DFT results

| compound | symmetry | system | theory | remark | result |
|---|---|---|---|---|---|
| HfMo2Ga2 | P4/mbm, no. 127 | - | PBEsol+DMFT | - | largest lasting moment of a d shell in the paramagnet 0.097 μB; largest instantaneous moment of a d shell 1.737 μB; mass enhancement of the quasiparticles 1.101 |
| (010)-oriented Ti6VRh5 surface | Cmmm, no. 65 | 6.4 Å thin film | DFT-r2SCAN | - | surface energy 1.99 J/m2 |
| Sr4Zn3HgO8 | R-3m, no. 166 | - | DFT (LDA) | - | mean electron mass 0.51 m_e |
| Sc3RuGa2Zn3 | P-62m, no. 189 | - | DFT-r2SCAN | - | volume 17.3 Å³/atom |
| scheelite-type europium(II) molybdate | - | - | DFT-PBEsol | - | largest spin moment on one atom 6.540 μB |
| In4Ga2SbP5 | C2/m, no. 12 | - | DFT-r2SCAN | - | mean distance from Sb to its 6 nearest neighbours 2.944 Å; mean distance from P to its 6 nearest neighbours 2.713 Å |
| PdNiIn4 | Fmmm, no. 69 | - | DFT-r2SCAN | - | density of states within about 0.4 eV of the Fermi level 0.426 states/eV per atom |
| Pd7AuAl8 | Cm, no. 8 | - | BEEF-vdW | - | volume 16.1 Å³/atom |
| Ta2W2O11 | R-3m, no. 166 | - | PET-OMAD-S+D3(BJ) (machine-learned potential) | - | shear modulus (Hill average) 25.16 GPa; Young's modulus (Hill average) 65.73 GPa; elastic constant C11 146.6 GPa; elastic constant C12 79.31 GPa; elastic constant C13 33.29 GPa; elastic constant C33 44.37 GPa |
| 1T-silicon ditelluride | - | - | DFT (LDA) | doubtful | density of states within about 0.4 eV of the Fermi level 0.417 states/eV per atom |
| SrMoGeO5 | C2/c, no. 15 | neutral vacancy on the Ge sublattice, simulation box of 32 atoms | DFT-HSE06 | doubtful | net spin moment of the cell 1.998 μB |
| (110)-oriented Ga2SiS surface | I-42d, no. 122 | 7.8 Å thin film | PBEsol+D3(BJ) | doubtful: it includes the strain energy of another functional's geometry | surface energy 0.98 J/m2 |
| TlNi3O6 | C2/m | (010) surface, 4.2 Å film | DFT-r2SCAN | - | surface energy 1.27 J/m2 |
| Ba4CuAgAu2O8 | I4/mmm | - | DFT-PBEsol | - | density of states within about 0.4 eV of the Fermi level 0.676 states/eV per atom; energy of mixing from Ba2CuAuO4 and Ba2AgAuO4 in the P4/mmm structure -7.490 meV/atom |
| manganese monogermanide (MnGe) | P6/mmm, no. 191 | (10-10) face, 11.6 Å thin film | DFT-PBEsol | - | density of states within about 0.2 eV of the Fermi level 0.526 states/eV per atom; spin polarisation near the Fermi level -6.63 %; largest spin moment on one atom 2.080 μB |
| SnAsTe3 | - | Al substituting for As in a sheet, 1 in 7 | r2SCAN+SOC | - | density of states within about 0.4 eV of the Fermi level 0.409 states/eV per atom |